Q: What does r2SCAN+rVV10 give for a gain peak (mostly the antisymmetric N-C stretch of CH3 bonded to N) in the infrared difference spectrum (after less before, reacting groups only, field normal to the surface, 20 cm-1 line width) of the step Zn-O-H* + Hf(NMe2)4 → Zn-O-Hf(NMe2)3* + HNMe2 (earlier: ZnMe2 binds at O-H and loses Me as CH4, then H2O replaces the grafted group's Me with OH, releasing CH4) on α-cristobalite SiO2(101) with 4.9 single silanols per nm² (1.6 nm² cell) (remark: not checked against measurements; the product may have lower forms)?
A: The IR intensity gain per cell, expressed as a single line of equal peak height is 62 km/mol.